DFT results

We ran DFT-PBEsol on cubic C<sub>2</sub>GeN<sub>4</sub> (Pn-3m) (remark: doubtful: two programs disagree under PBEsol) and found that its formation enthalpy is 0.25 eV per atom.
When cubic ordered AgI<sub>0.25</sub>Cl<sub>0.75</sub> (Pm-3m) is calculated with DFT-r2SCAN, the cell volume per atom is 23.3 Å³/atom.
We ran SevenNet-l3i5 (machine-learned potential) on GdSnO (C2/m) and found that its θ<sub>D</sub> from the mean sound velocity is 203.9 K.
When rhombohedral CSe<sub>2</sub>V<sub>2</sub> (R-3m) is calculated with r2SCAN+D3(BJ), the formation enthalpy is -0.76 eV per atom.
We ran HISS on triclinic BrCl<sub>5</sub>Cs<sub>3</sub>Lu (P1) (remark: doubtful) and found that its directionally averaged hole effective mass (harmonic mean) is 3.882 m0.
When cubic ordered Ti<sub>0.5</sub>Zr<sub>0.5</sub>Zn (Fm-3m) is calculated with DFT-r2SCAN, the formation enthalpy is -0.26 eV per atom.
When ScGa2AlN4 (Pmm2) is calculated with r2SCAN+D3(BJ), the electron effective mass m* is 0.30 m0.
We ran DFT-HSE06 on orthorhombic ordered Ba<sub>0.75</sub>Sr<sub>0.25</sub>O (Cmmm) and found that its formation enthalpy is -2.64 eV per atom.